Crystal	Space group	measured	Method	Result
Li2CaSn2Te4	R-3m	-	r2SCAN+rVV10	density 5.05 g/cm3; energy relative to competing phases 53 meV/atom; E_coh 3.38 eV atom⁻¹
cubic CuCd	Pm-3m, #221	-	r2SCAN+rVV10	density 9.48 g/cm3; energy relative to competing phases 65 meV/atom; E_coh 2.69 eV atom⁻¹; DOS(E_F) 0.25 per eV per atom
ErGa6	P4/nbm	-	r²SCAN	density 7.49 g/cm3; energy relative to competing phases -6 meV/atom; DOS(E_F) 0.16 per eV per atom
Hf2Fe3Co	P63/mmc	-	r²SCAN	density 11.22 g/cm3; energy relative to competing phases 28 meV/atom; E_coh 5.50 eV atom⁻¹; DOS(E_F) 0.59 per eV per atom
orthorhombic ZrAsSe	Immm, #71	-	rev-vdW-DF2	density 6.65 g/cm3; energy relative to competing phases -40 meV/atom; DOS(E_F) 0.13 per eV per atom
monoclinic Na₆Pd₃TeS₅	Cm, #8	-	rev-vdW-DF2	density 3.80 g/cm3; energy relative to competing phases 38 meV/atom
rhombohedral sodium metaniobate	R3c, #161	NaNbO3 (perovskite type): density = 4.556 g/cm³ (X-ray cell volume)	GGA-PBEsol	density 4.56 g/cm3; energy relative to competing phases -45 meV/atom
orthorhombic TaON (tantalum oxide nitride)	Pca2₁, #29	-	rev-vdW-DF2	density 11.17 g/cm3; energy relative to competing phases 55 meV/atom
LiMgIrSn	F-43m	-	r2SCAN+rVV10	density 8.86 g/cm3; energy relative to competing phases -46 meV/atom; E_coh 4.10 eV atom⁻¹; DOS(E_F) 0.39 per eV per atom
Sc3InO2	Pmmn	-	r²SCAN	density 4.34 g/cm3; energy relative to competing phases 74 meV/atom; E_coh 5.66 eV atom⁻¹; DOS(E_F) 0.32 per eV per atom
monoclinic ZrMo₂O₈ (zirconium(IV) molybdate)	C2/m, #12	ZrMo2O8 (monoclinic, C2/c): density = 4.771 g/cm³ (powder, X-ray density, X-ray diffraction)	rev-vdW-DF2	density 3.89 g/cm3; energy relative to competing phases 14 meV/atom
orthorhombic KNaSrHgSbAs	Pmc2₁, #26	-	r2SCAN+rVV10	density 5.29 g/cm3; energy relative to competing phases -8 meV/atom; E_coh 2.53 eV atom⁻¹